1. N on the O sublattice at the 180° domain boundary on (010) in polar orthorhombic HfO2 (Pca2_1, No. 29), with the tetragonal pattern reversed and the polar layers in register, which is locally Pbca, at +1% biaxial strain across the polar axis, charge -1, defect at (0.25, 0.25, 0.25) of the non-polar parent's cell, 4-fold O site, one defect per 53 Å² of wall, wall moving with oxygen crossing the cation plane: HSE06 on r2SCAN+rVV10 geometries (remark: not checked against measurements) barrier for the same area of wall without the defect 0.973 eV
2. PSG with a 1:8 P:Si atomic ratio (modeled as Si32P4O74), reaction P-O + HCl → P-Cl + H-O of one molecule with one P-O bond, for cleavage of one typical 1.57 Å bond between the P under attack (bound to 4 O) and the departing O (bound to 1 P and 1 Si, bond angle 122°): PBE0-D3(BJ) on r2SCAN+rVV10 geometries (remark: not checked against measurements; the glass is a bond-switching model) energy of the molecule beside the bond before it reacts (relative to the free gas and the empty glass) -0.45 eV
3. extra Sb atom in organosilicate glass (SiCOH) with CH2 as a quarter of its bridges, defect charge +3, EF at mid-gap, mean over cells (lowest-energy site in each): PBEsol on r2SCAN geometries (remark: not checked against measurements; the glass is a bond-switching model) solution energy (against bulk Sb) 8.91 eV, solution energy (against a free Sb atom) 5.81 eV
4. W(OH) on Si-terminated tetragonal WSi2(112): rev-vdW-DF2 shortest bond from adsorbate W to surface Si 2.50 Å, shortest bond from adsorbate W to surface W 3.24 Å, W-O bond length within the adsorbate 1.88 Å, O-H bond length within the adsorbate 0.97 Å
5. gas-phase electron-impact dissociative ionization e + ZrClBr3 → ZrBr3⁺ + Cl + 2e: B2GP-PLYP-D3(BJ)//ωB97X-D3(BJ) (remark: not checked against measurements) thermochemical threshold energy at 0 K 12.53 eV
6. fragmentation of adsorbed CH3NCH into CH3N and CH adspecies on Si-terminated TiSi2(111), Strukturbericht C54: RPBE//rev-vdW-DF2 (remark: not checked against measurements) reaction energy (each species adsorbed separately) -0.29 eV
7. otherwise hydrogen-terminated Si(110) surface, band of the umbrella of SiH3 bonded to Ge (2 modes per cell) at the reacting site after the step Si2H6(g) → SiH3* + SiH3* (at two bonded surface atoms (bare Ge and bare Ge)), 1.3 nm² per periodic cell: rev-vdW-DF2 (remark: not checked against measurements; the product may have lower forms) infrared intensity (per cell, field normal to the surface) 170 km/mol
8. a-InGaZnO (In:Ga:Zn = 1:3:6), O atom (neighbours Zn at 1.88 Å (which has 4 O), Zn at 1.97 Å (5 O), Zn at 2.01 Å (4 O), Ga at 2.15 Å (5 O); 3.74 Å from the defect) at interstitial H (charge -1; as H on metal; nearest metals Zn at 1.6 Å, Zn at 1.7 Å, Zn at 2.7 Å, Zn at 3.0 Å and Zn at 3.0 Å): r2SCAN ΔSCF (remark: not checked against measurements; a learned potential made the glass; usually not the lowest form at this charge; without the cell's charged background, about 0.2 eV higher per unit of positive charge) core-level O 1s binding-energy shift (relative to its element's mean in the defect-free film) -0.53 eV
9. an extra Na atom in amorphous In2O3, charge +1, mean over cells: DFT-r2SCAN (remark: a learned potential made the glass) Bader charge of Na (at the start of migration) 0.85 e, net spin moment (at the start of migration) 0 μB, distance from Na to its nearest atom (at the start of migration) 2.17 Å, strain energy of the glass (at the start of migration) 0.81 eV
10. wet-etch step in which HF in water breaks the In-Sb bond of the InSb cluster model InCl2(H2O)-SbH2, 1 M etchant, 3 more waters treated explicitly, bond from the metal to the incoming group forms first: ωB97M-V/SMD//B3LYP-D4 (remark: this method missed its lab check; includes the metal's uptake of water; the metal may hold too few waters) Gibbs energy of the reactant complex relative to the separated reactants (25 °C) 11.4 kJ/mol, Gibbs energy of the first transition state relative to the separated reactants (In-F forms, 25 °C) 31.3 kJ/mol, Gibbs energy of the first intermediate relative to the separated reactants (with the bond whole and a new group other than water on the metal, 25 °C) 17.9 kJ/mol, Gibbs energy of the second transition state relative to the separated reactants (H transfer, 25 °C) 100.6 kJ/mol, Gibbs energy of the second intermediate relative to the separated reactants (with the bond whole and a new group other than water on the metal, 25 °C) 44.4 kJ/mol, Gibbs energy of the product complex relative to the separated reactants (25 °C) 32.1 kJ/mol
11. substitutional Rh on the Ta site in amorphous Ta50N32O18, arithmetic mean over sites: DFT-r2SCAN (remark: a learned potential made the glass) Bader charge of Rh -0.31 e, Bader volume of Rh 16.5 Å³, magnetic moment of Rh 0.0 μB, distance from Rh to its nearest atom 2.06 Å
12. bare InAs(110), surface As atom (bonded to 3 In; level with the surface's top heavy atom; one of 6 alike): HSE06 ΔSCF on r2SCAN+rVV10 geometries (remark: its calibration, in a metal, may not carry over) core-level As 3d5/2 binding energy (from the vacuum level, calibrated to one measured line) 45.25 eV
13. amorphous Al2O3 bearing 7.2 OH groups per square nanometer, surface O atom (bonded to 2 Al; accepting an H bond from N; 2.3 Å below the adsorbate-free surface's top heavy atom) beside reacted Hf(NEtMe)4 (turned into C12H33HfN4 (with H from the slab, on O)), adsorbate coverage of 0.45 per nm²: r2SCAN ΔSCF on r2SCAN+rVV10 geometries (remark: its lab check passed, but had no case like this; one small patch, and a learned potential made the glass; the surface is metastable, as it has a lower form; other products may be lower) core-level O 1s binding energy (from the vacuum level of the adsorbate-free surface, calibrated to one measured line) 535.31 eV, core-level O 1s binding-energy shift (relative to the substrate's own line) -0.72 eV, initial-state part of the O 1s shift (relative to the substrate's own line) -0.51 eV, final-state (screening) part of the O 1s shift (relative to the substrate's own line) -0.21 eV
14. pristine Mo(110), O atom (bonded to C, and to Mo of the surface) of intact adsorbed RuCpEt(CO)2, adsorbate coverage of 0.89 per nm²: r2SCAN ΔSCF on r2SCAN+rVV10 geometries (remark: its lab check passed, but had no case like this) core-level O 1s binding energy (from the Fermi level, calibrated to one measured line) 530.89 eV
15. clean Si0.25Ge0.75(001)-2×1, band of the bend of SiH bonded to two Cl and Si (the lower in wavenumber of 2 such; one mode per cell) at the reacting site after the step SiH2Cl2(g) → SiHCl2* + H* (at the two atoms of one dimer (bare Si and bare Si)), 2.5 nm² per periodic cell: rev-vdW-DF2 (remark: the product may have lower forms) harmonic wavenumber 711 cm-1
16. Ruddlesden-Popper Sr3Ti2O7 supercell (2 f.u.) containing 1 La on the Sr sublattice and 1 Al on the Ti sublattice, lowest arrangement found, stress-free, space group Pm, the ideal Ruddlesden-Popper cell's axes a ≤ b: DFT (LDA) (remark: the same calculation in r2SCAN+rVV10 missed its lab check; functionals disagree on whether it's polar; its symmetry isn't settled) soft-mode frequency along a 16 cm-1, soft-mode frequency along b 16 cm-1, soft-mode frequency along c 209 cm-1, soft-mode share of the ionic permittivity along a 0.48, soft-mode share of the ionic permittivity along b 0.48, soft-mode share of the ionic permittivity along c 0.14
17. clean Cu2O(111) surface, ordered monolayer of the amine C8H19N (R-NH2 → RNH2*, R = octyl), packing density 4.84 molecules/nm², 3 per supercell: rev-vdW-DF2 (remark: not checked against measurements; a non-stoichiometric surface may be more stable; not every molecule is bonded to the surface; includes a rearrangement of the surface) reaction energy per molecule (from the uncoated surface and the gas, negative if favourable) -1.87 eV, reaction energy per area (from the uncoated surface and the gas, negative if favourable) -9.0 eV/nm²
18. reaction TaH2Cp2* → TaHCp2* + H* on Si-terminated TaSi2(10-12): rev-vdW-DF2 (remark: this method puts whole depositions too far uphill) reaction energy (each species adsorbed separately) 0.05 eV
19. adsorbed cyclo-CH2CH2CH2CH2CHCH on the (110) surface of tungsten: detailed balance with unit sticking on r2SCAN+rVV10//rev-vdW-DF2 (remark: the same calculation in rev-vdW-DF2 missed its lab check on binding energies) log10 of the desorption rate constant in s⁻¹ (200 °C) -6.5, log10 of the desorption rate constant in s⁻¹ (300 °C) -2.3, log10 of the desorption rate constant in s⁻¹ (400 °C) 0.7
20. H3O⁺-assisted hydrolytic B–F bond scission in aqueous [BF3–F]⁻, direct reaction in 1 M etchant without forming an adduct, 3 extra explicit solvent waters: ωB97M-V/SMD//B3LYP-D4 (remark: this method missed its lab check) Gibbs energy barrier at 25 °C (largest rise from the reactants or any minimum reached first) 119.3 kJ/mol, log10 of the Eyring rate per bond in s⁻¹ (25 °C, 1 mol/L of etchant) -8.1, log10 of the second-order Eyring rate constant per bond in L mol⁻¹ s⁻¹ (25 °C, dilute limit) -8.1
21. wurtzite GaN [P63mc], Mn on Ga's site, net spin 4 μB at charge 0 and 5 μB at charge -1: HISS (remark: this method missed its lab check) transition level above valence band (0/-1) 1.68 eV, transition level below conduction band (0/-1) 2.37 eV [experiment: GaN (P63mc): defect level above the valence band 1.8 eV (for Mn, acceptor ionization energy), defect level below the conduction band 1.9 eV (film, for Mn, acceptor, optical absorption threshold)]
22. monoclinic InGaZnO4 [P2/m], (Ga_Zn–N_O) defect complex, cation-ordered structure, lowest-energy configuration for each charge state: DD-r2SCAN (remark: not checked against measurements) relaxation volume (charge +1, Fermi level at the valence band top) 2.8 Å³, relaxation volume (charge +1, Fermi level at the conduction band bottom) 6.4 Å³
23. gas-phase reaction SiI2 → SiI + I: CCSD(T)//PBE0-D3(BJ) reaction enthalpy at 298 K 266.1 kJ/mol
24. CH2NCCH on the mixed aluminum/cobalt-terminated CoAl (110) surface: r2SCAN+rVV10//rev-vdW-DF2 (remark: the same calculation in rev-vdW-DF2 missed its lab check; the slab's lower magnetic state isn't used) adsorption energy (negative if bound) -3.90 eV, formation energy (against CH4(g), NH3(g) and H2(g)) 4.13 eV
25. cubic Pd [Fm-3m], migration of the nitrogen interstitial, rate-limiting transition state for 3D diffusion, N adjacent to 3 Pd: DFT-r2SCAN (remark: run without spin, though r2SCAN would give the crystal moments; rough, from a coarse k-mesh) relaxation volume 11.0 Å³
26. AlMe2Cl adsorbed on β-Si3N4(0001) with 6.0 OH and 6.0 NH per nm², undissociated, 0.67 molecules/nm²: RPBE-D3//r2SCAN+rVV10 (remark: not checked against measurements; the surface is metastable, as it has a lower form; a bond of the surface opens) adsorption energy (against half a free [AlMe2Cl]2 molecule) -0.75 eV
27. dissociative electron attachment to gas-phase HOF yielding OF⁻ + H: CCSD(T)//ωB97X-D3(BJ) (remark: not checked against measurements) thermochemical threshold energy at 0 K 1.97 eV
28. Cu (fcc) sigma-9 (221)[1-10] symmetric tilt boundary containing F, one impurity atom per 0.77 nm²: DFT-PBEsol (remark: only its sign in r2SCAN was checked against measurements) Rice-Wang change in the work of separation per solute atom (negative if embrittling) (solute at its most stable site on either fracture surface) -2.11 eV
29. cubic TiN [Fm-3m], manganese diffusing by the vacancy mechanism, on the N sublattice, in a pair with one N vacancy: RPBE on r2SCAN geometries (remark: not checked against measurements) solute-vacancy binding energy (positive if they attract) 0.22 eV
30. gaseous Mg(thd)⁻, singlet, anion of: (2,2,6,6-tetramethyl-3,5-heptanedionato)magnesium: ωB97X-D3(BJ) zero-point energy 7.699 eV
31. orthorhombic NiSi [Pmmn], with b the longer of the a and b axes: RPBE (remark: not checked against measurements) electron-phonon coupling constant λ 0.218, transport electron-phonon coupling constant λ_tr (along a) 0.334, transport electron-phonon coupling constant λ_tr (along b) 0.276, transport electron-phonon coupling constant λ_tr (along c) 0.214, logarithmic average phonon energy ω_log 19.6 meV
32. Cu at the (11-23)[1-100] symmetric tilt grain boundary in hcp Ru, substituting for Ru, 1.21 solute atoms per nm²: r2SCAN + Landauer transport (remark: this method missed its lab check on pure metals' clean boundaries; may not be converged) specific resistance added to the clean boundary's -0.001 fΩ m², specific resistance 0.648 fΩ m², mean electron reflection probability 53.0 %, Landauer conductance per area 0.8183 ×10¹⁵ S/m²